Computed values

formula  symmetry  system  functional  remark  result
monoclinic hafnium(IV) oxide  P2₁/c  magnesium–carbon complex (Mg_{Hf}–C_{O}), charge 0, spin 1, on the O site with 3 Hf at a mean 2.08 Å, about C1 symmetry, nucleus: O with 3 Hf at 2.02 to 2.11 Å, 2.73 Å from the atom with the most spin  PBEsol on HSE06 geometries  the ground state is unsure  Fermi contact hyperfine coupling a_iso of ¹⁷O -7.52 MHz; ¹⁷O dipolar hyperfine coupling T (A∥ = a_iso + 2T) -3.37 MHz; spin density integrated over the atom's Voronoi cell 0.048 electrons
amorphous phase of In-Ga-Zn-O with 2:1:3 cation stoichiometry  -  O atom (bonded to 1 In, 1 Ga and 2 Zn; 3.99 Å from the defect) at interstitial H (charge +1; as a hydroxyl; nearest metals In at 2.4 Å, Zn at 2.4 Å, Zn at 2.5 Å, Zn at 2.6 Å and Zn at 2.7 Å)  r²SCAN  such values missed their lab check; a learned potential made the glass  NQCC C_Q for ¹⁷O 2.36 MHz; asymmetry ηQ of the quadrupole coupling tensor 0.70
reaction MoO2(acac)2* → MoO2(acac)* + acac* on Mo(110) precovered with 4.6 O per nm²  -  1.75 nm² cell, acac: acetylacetonate  rev-vdW-DF2  DFT didn't follow the whole path; further bonds break past the saddle  Mo-O bond length in the transition state (breaking bond) 3.06 Å; magnitude of the TS imaginary frequency with the slab atoms held fixed 37 cm⁻¹; net atomic Bader charges summed over the adsorbate in the transition state -2.69 e; ΔE_ZPE‡ for the forward reaction -0.03 eV
clean (100) surface of TiN  -  Hf atom (bonded to 10 C and 2 Cl) of intact adsorbed HfCp2Cl2, coverage 0.86 per nm²  r²SCAN+rVV10  -  length of the shortest hafnium–carbon bond 2.44 Å; maximum Hf–C bond length 2.52 Å; length of the shortest hafnium–chlorine bond 2.47 Å; maximum Hf–Cl bond length 2.48 Å; height along the surface normal, measured from the adsorbate-free slab's topmost heavy atom 4.2 Å
inward diffusion of H at the stepped Rh(211) surface  -  1.4 H atoms/nm², from its most stable site up to 2.15 Å deep to that 2.15 to 4.3 Å deep, no tunneling  BEEF-vdW + harmonic transition-state theory on rescaled rev-vdW-DF2 geometries and vibrations  the same calculation in rev-vdW-DF2 missed its lab check  decimal logarithm of the rate constant k in reciprocal seconds at 200 °C 6.9; decimal logarithm of the rate constant k in reciprocal seconds at 300 °C 7.9; decimal logarithm of the rate constant k in reciprocal seconds at 400 °C 8.7
β-Si₃N₄(0001) functionalized with 6.0 NH₂ and 6.0 NH per square nanometer  -  reaction N-H* + N-Ti(OiPr)3* → (N)2Ti(OiPr)2* + iPrOH (later ligand exchange; following N-H* + Ti(OiPr)4 → N-Ti(OiPr)3* + iPrOH; the grafted Ti is bonded to one NH of the surface), 1.50 nm² cell  HSE06-D3(BJ)//r²SCAN+rVV10 with a ωB97M-V cluster correction  r2SCAN+rVV10 missed its lab check on barriers; may be largely strain  reaction barrier 1.17 eV; E(TS) − E(adsorbed products) 0.25 eV; overall Ea (max. rise from any state to a later state, incl. desorption) 1.50 eV
polar orthorhombic (Pca21) Hf0.75Zr0.25O2 with Gd on 6.25% of the cation sites and compensating vacancies on 1.56% of the O sites  -  stress-free, one quasi-random Hf23Zr7Gd2O63 cell, single domain, axis 1 the long one and 3 along the polarization as counted from fluorite  LDA  not checked against measurements  piezoelectric stress constant e33 -1.52 C/m2; piezoelectric stress constant e31 -1.01 C/m2; piezoelectric stress constant e32 -1.42 C/m2; piezoelectric stress constant e15 -0.11 C/m2; piezoelectric stress constant e24 0.71 C/m2
gaseous GeCl3(NEtMe)  -  name: trichloro(ethylmethylamino)germane  binary-encounter-Bethe (BEB) theory on Hartree-Fock orbitals with an ωB97M-V threshold  this method missed its lab check  maximum total electron ionization cross section σ_max 21.4 Å²
gaseous [CuCl]2  -  name: copper monochloride dimer  G0W0@ωB97X-D3(BJ)//ωB97X-D3(BJ)  not checked against measurements  vertical ionization energy from occupied level 13 (counted from the HOMO, degenerate levels as one) 13.5 eV; vertical ionization energy from occupied level 14 (counted from the HOMO, degenerate levels as one) 24.2 eV
the reaction Ru(cymene)(chd)* → Ru(chd)* + cymene* on Ru(10-11)  -  chd: 1,3-cyclohexadiene, cymene: p-cymene  r²SCAN+rVV10//rev-vdW-DF2  the same calculation in rev-vdW-DF2 missed its lab check; the program warned about an electronic state; the path may rise further; only an estimate, as no saddle converged  forward barrier Ea,fwd, referenced to the adsorbed reactant 1.38 eV; Ea,app (from the gas-phase reactant) -1.12 eV
monoclinic zirconium(IV) oxide  P2₁/c  silicon–chlorine complex (Si_{Zr}–Cl_{O}), charge +1, on the O site with 3 Zr at 2.05 to 2.16 Å, atom: Cl with 1 Si at 2.32 Å, 2 Zr at 2.52 to 2.54 Å and 7 O at 2.71 to 2.96 Å, part of the defect  r²SCAN  -  net Bader charge on Cl in the ground state -0.72 e
an O vacancy with added N near the interface of amorphous HfO2 on monolayer WS2  -  1.1 Å into the amorphous HfO2 from interface 1  HSE06+D3(BJ)  one site in one model; a metastable level; this method missed its lab check  thermodynamic charge transition level ε(+1/0) relative to the valence band maximum of monolayer WS₂ 1.79 eV; thermodynamic charge transition level ε(0/-1) relative to the valence band maximum of monolayer WS₂ 1.51 eV
otherwise H-covered diamond(110)  -  reaction SiH2(g) → SiH2* (addition to dangling bonds; one Si atom bonds to the bare site) at a bare C atom, a neighbouring C bears H, 1.07 nm² cell  ωB97M-V//r²SCAN+rVV10  not checked against measurements; a structure isn't fully relaxed  energy change on going from the separated reactants to the product -2.18 eV
amorphous indium gallium oxide with an atomic In:Ga ratio of 2:1  -  O atom (bonded to 3 In; 2.76 Å from the defect) at an O vacancy holding two H (charge +2; as one H on metal and a hydroxyl; the missing O was bonded to 4 In; nearest metals In at 2.1 Å, In at 2.2 Å, In at 2.5 Å, In at 2.6 Å and Ga at 3.6 Å)  HSE06 on r²SCAN geometries  such values missed their lab check; a learned potential made the glass  NQCC C_Q for ¹⁷O 5.98 MHz
4H-carborundum  -  substitutional hydrogen on the carbon site (H_{C}), 4H polytype, quasi-cubic (k) C site, charge -1, H relaxed off the site, no free-carrier scattering, 1e20 defects/cm³, averaged over directions  r²SCAN + T-matrix and Boltzmann transport  this method missed its lab check on dopants that give free carriers; the defect's scattering is probably a little low; rough, as a distortion around the defect is nearly unstable  phonon thermal conductivity at 300 K with defect-induced force-constant changes but no mass difference 99.1 W/(m K)
rutile titanium(IV) oxide  P4₂/mnm  substitutional cobalt on the titanium site (Co_{Ti}), charge +1, spin 1, about C1 symmetry, nucleus: O with 3 Ti at 1.87 to 2.01 Å, 2.79 Å from the atom with the most spin  r²SCAN on HSE06 geometries  this charge is never the stable one; in a test radical the isotropic part was over 25% off the all-electron value  Fermi contact hyperfine coupling a_iso of ¹⁷O -2.19 MHz; ¹⁷O dipolar hyperfine coupling T (A∥ = a_iso + 2T) -1.73 MHz
rhombohedral LaAlO3  R-3c  F on O's site next to a vacancy of Al, in its lowest form at each charge  DD-r²SCAN  rough, as the host's stress is far from linear; not checked against measurements  lowest principal value of the force dipole tensor at defect charge q = -2, Fermi level at the top of the valence band (positive when it dilates the crystal) 6.6 eV; intermediate principal component of the defect elastic dipole in charge state -2, Fermi energy at the valence-band maximum, positive for a defect that expands the host 9.2 eV; most positive principal value of the elastic dipole tensor for charge state -2, Fermi level pinned at the VBM (positive for an expansive defect) 10.7 eV
hafnium(III) nitride  Fm3̄m  Ca impurity, rich limits set by the pure elements or spontaneous vacancies, ignoring other compounds  PBEsol on r²SCAN geometries  the same calculation in r2SCAN missed its lab check  Hf-rich equilibrium activation enthalpy of diffusion via V_Hf, with its most stable site as the zero of energy 6.78 eV; Q (V_Hf mechanism, equilibrium, N-rich, from the most stable site) 4.89 eV
amorphous gallium zinc oxide with an atomic Ga:Zn ratio of 2:1  -  O atom (bonded to 2 Ga and 1 Zn; 3.07 Å from the defect) at an O vacancy (charge +2; the missing O was bonded to 2 Ga and 1 Zn; nearest metals Ga at 1.8 Å, Zn at 2.3 Å, Ga at 2.4 Å, Ga at 3.1 Å and Ga at 3.1 Å)  LAK on r²SCAN geometries  such values missed their lab check; a learned potential made the glass  NQCC C_Q for ¹⁷O 4.53 MHz
the aqueous cleavage of the Si-O bond of SiF3-OSiH3 (a cluster model of SiO2) by water  -  4 further explicit waters, in pure water, associative path  ωB97M-V/SMD//B3LYP-D4  this method missed its lab check  ΔE_elec of the reactant complex vs. separated reactants -28.1 kJ/mol; electronic energy of TS1 (Si–O bond formation) relative to the isolated reactants -26.2 kJ/mol; electronic energy of INT1 (adduct) relative to the isolated reactants -53.1 kJ/mol; electronic energy change from the isolated reactants to transition state 2 (hydrogen transfer) -49.3 kJ/mol; electronic energy of the addition intermediate Int2 relative to the separated-reactant asymptote -63.4 kJ/mol; electronic energy of TS3 (Si–O bond cleavage and H transfer) relative to separated reactants -20.6 kJ/mol
O-substituted NbN(100) (7.7 N per nm² replaced, starting from the bare surface)  -  0.78 nm² cell  r²SCAN+rVV10  a rebuilt layer, which a real surface needn't reach  total number of ruptured back bonds in the cell 2
amorphous In-Ga-Zn oxide (In:Ga:Zn = 2:1:1)  -  In atom (neighbours O at 2.07, 2.09, 2.15, 2.17 and 2.24 Å; nearest metal Ga at 3.14 Å; 3.64 Å from the defect) at an O vacancy (charge +2; the missing O was bonded to 2 Ga and 1 Zn; nearest metals Ga at 1.8 Å, Zn at 1.9 Å, Ga at 2.7 Å, Ga at 2.7 Å and Ga at 3.4 Å)  r²SCAN  such values missed their lab check, which had only other elements; a learned potential made the glass  quadrupole coupling constant C_Q of ¹¹⁵In -162 MHz; asymmetry ηQ of the quadrupole coupling tensor 0.60
Sb2Te3  -  recoiling Sb atom, tetradymite structure, bonded to 6 Te, 140-atom cell at 0 K, at r2SCAN+rVV10's lattice, kicked along [-0.84 1 -0.16 -0.28], 14° from pointing at a bonded neighbour, on a line that passes 0.8 Å from the Te atom 3.1 Å ahead, one trajectory after a recoil of 10.9 eV  r²SCAN molecular dynamics  -  excess potential energy over the defect-free crystal at t = 7.9 fs 0.21 eV; excess potential energy over the defect-free crystal at t = 10.64 fs 0.40 eV; excess potential energy over the defect-free crystal at t = 16.19 fs 1.08 eV; excess potential energy over the defect-free crystal at t = 25.08 fs 3.36 eV; excess potential energy over the defect-free crystal at t = 36.42 fs 5.83 eV; excess potential energy over the defect-free crystal at t = 53.99 fs 3.11 eV
aluminium nitride  P6₃mc  Li interstitial at a threading edge dislocation, Burgers vector 1/3⟨11-20⟩, line along [0001], glide plane (1-100), core structure: 4 ring, one defect per 10.0 Å of line  HSE06 on r²SCAN geometries  the same calculation in r2SCAN missed its lab check in Si; the clean core has a lower form, which was corrected for; the core shifts or is rebuilt, so it depends on the defects' spacing  defect–dislocation interaction energy at defect charge q = +1, with attraction counted as positive 1.53 eV